DFT results

Within PET-MAD-S 1.6 (machine-learned potential), CaPdAlGe [R3m] is found to have a Hill-averaged shear modulus G_H of 33.53 GPa, a Young's modulus (Voigt–Reuss–Hill average) of 86.69 GPa, a c11 of 142.1 GPa, a c12 of 69.51 GPa, a c13 of 34.88 GPa and a c33 of 92.50 GPa.